We ran DFT (r2SCAN) on an O atom (bonded to 2 In and 3 Zn; to 1 In and 3 Zn without the defect; 3.58 Å from the defect) at interstitial H (charge +1; as a hydroxyl; nearest metals In at 2.5 Å, Zn at 2.6 Å, In at 2.6 Å, Zn at 2.7 Å and Ga at 2.9 Å) in amorphous InGaZnO4 of low density (5.53 g/cm³) (remark: not checked against measurements; a learned potential made the glass; includes a lasting rearrangement of the glass; without the cell's charged background, about 0.2 eV higher per unit of positive charge; with the core hole its sign may differ) and found that its initial-state O 1s binding-energy shift (relative to its element's mean in the defect-free film) is -0.12 eV and its initial-state O 1s binding-energy shift (relative to the same atom without the defect) is 0.01 eV.